DFT results

HISS predicts that Rh2Ga2Ge in P-3m1 has a density of states within about 0.2 eV of the Fermi energy of 0.309 states/eV per atom. GGA-PBEsol gives ZrNiSb in P63mc a density of states within about 0.2 eV of the Fermi energy of 0.495 states/eV per atom, a Voigt–Reuss–Hill shear modulus of 65.61 GPa, an E_Hill of 167.5 GPa, an elastic stiffness c11 of 226.9 GPa, an elastic stiffness c12 of 99.61 GPa and an elastic stiffness c13 of 82.24 GPa. HSE gives SrMgAu2In2 in P-3m1 a density of states within about 0.2 eV of the Fermi energy of 0.334 states/eV per atom, a Voigt–Reuss–Hill shear modulus of 18.64 GPa, an E_Hill of 50.27 GPa, an elastic stiffness c11 of 105.7 GPa, an elastic stiffness c12 of 78.63 GPa and an elastic stiffness c13 of 24.49 GPa. r2SCAN+D3(BJ)+SOC predicts that ordered Ba0.5Sr0.5Zn2 in Imm2 has a density of states within about 0.2 eV of the Fermi energy of 0.544 states/eV per atom. DFT-LDA predicts that Ba2F2OSe2V2 in I4/mmm (remark: not the ground state; doubtful: it relaxed to a cell whose proportions differ from the given one's by over 8%) has a density of states within about 0.2 eV of the Fermi energy of 0.587 states/eV per atom and a largest on-site spin moment of 0.000 μ_B. DFT-LDA predicts that SrCuO2 in Cmcm (remark: doubtful: a missing or small moment may come from starting with too little spin, or none) has a density of states within about 0.2 eV of the Fermi energy of 0.172 states/eV per atom. r2SCAN+SOC gives CoHfZn in Cmcm (uniaxially strained by +1.5% along [100]) a density of states within about 0.2 eV of the Fermi energy of 0.501 states/eV per atom, a strain energy per atom of 1.573 meV/atom and a stress along the uniaxial loading direction (positive for tension) of 2.369 GPa. optB88-vdW predicts that Sc2Y in I4/mmm has a density of states within about 0.2 eV of the Fermi energy of 1.740 states/eV per atom and a ⟨v_F⟩ of 2.469 10⁵ m/s.